According to PBE+D3(BJ), the Te_{I} defect (next to 3 Pb) in PbSnI₄ (space group R-3m, #166) (with 25% tellurium) has a lattice parameter a of 4.373 Å, a lattice parameter c of 41.59 Å, an avg. dopant–NN distance (3 neighbors) of 3.044 Å and a volume change per atom of -6.954 %.
According to PBE, the Br_{Te} defect in tellurium (Te) (space group P3₁21, #152) (sublattice concentration 1/27) (remark: doubtful: the k-mesh, or the interpolation on it, may be too coarse) has a lattice parameter a of 4.598 Å, a lattice parameter c of 5.806 Å, an avg. dopant–NN distance (2 neighbors) of 3.059 Å and a volume change per atom of -0.249 %.
According to LDA, ordered In₀.₅Al₀.₅P₀.₅Sb₀.₅ (space group R3m, #160) has a lattice parameter a of 4.187 Å, a lattice parameter c of 20.92 Å, a density of 4.620 g/cm3, a ⟨d_NN⟩ of 2.538 Å and a closest atom–atom distance of 2.494 Å.
According to PBE+D3(BJ), WMoSe3Te (space group Imm2) has a lattice parameter a of 3.336 Å, a cell length b of 26.11 Å and a lattice parameter c of 5.768 Å.
At the PBE level, ordered WSi₁.₅Ge₀.₅ (space group Amm2, #38) shows a lattice parameter a of 4.607 Å, a cell length b of 4.611 Å, a lattice parameter c of 7.970 Å, a density of 10.29 g/cm3, a ⟨d_NN⟩ of 2.627 Å and a closest atom–atom distance of 2.603 Å.
According to PBE, Ta₃S₄ (space group C2/m, #12) has a lattice parameter a of 13.58 Å, a cell length b of 3.244 Å, a lattice parameter c of 6.078 Å, a density of 9.092 g/cm3, a ⟨d_NN⟩ of 2.482 Å and an angle between the a and c axes of the conventional cell of 113.8 deg.
At the PBE level, the Ti_{Fe} defect in ScBi₂FeO₆ (space group R3, #146) (sublattice concentration 1/4) shows a lattice parameter a of 5.725 Å, a lattice parameter c of 14.39 Å, an avg. dopant–NN distance (6 neighbors) of 2.018 Å and a volume change per atom of 0.277 %.
At the PBE level, ordered Ta₀.₅Nb₀.₅VO₅ (space group Pm, #6) shows a lattice parameter a of 3.877 Å, a cell length b of 6.881 Å and a lattice parameter c of 7.023 Å.
At the PBE level, MnNiAlSi (space group F-43m) shows a lattice parameter a of 5.679 Å, a density of 6.119 g/cm3, a ⟨d_NN⟩ of 2.459 Å and a mean separation ⟨d⟩ between nickel and its 8 closest neighbors of 2.459 Å.
According to PBE, ordered Ta₀.₅Nb₀.₅N (space group P-6, #174) has a lattice parameter a of 5.236 Å and a lattice parameter c of 5.841 Å.
At the PBEsol level, the Al_{Si} defect in MnP-type platinum silicide (with 25% aluminum) shows a lattice parameter a of 5.538 Å, a cell length b of 3.610 Å, a lattice parameter c of 5.990 Å, an avg. dopant–NN distance (8 neighbors) of 2.618 Å and a volume change per atom of 0.514 %.
At the PBE+D3(BJ) level, W2Se3S (space group Cm) shows a lattice parameter a of 11.26 Å, a cell length b of 6.499 Å, a lattice parameter c of 7.344 Å, a density of 9.122 g/cm3, a ⟨d_NN⟩ of 2.469 Å and an angle between the a and c axes of the conventional cell of 120.4 deg.